Computed values

formula, symmetry, theory, average volume per atom [Å^3/atom]
AgCuZnSiTe4, No. 82, r2SCAN, 28.2